First-principles data

Crystal & System & Theory & Remark & Energy relative to 0.5 perovskite SrTiO3 + 0.5 perovskite CaZrO3 [meV per formula unit] \\
\hline
SrTiO₃/CaZrO₃ superlattice (perovskite structure, (111) orientation) & alternating 2 and 2 cation planes, zero stress & PBEsol & not checked against measurements & 106.0 \\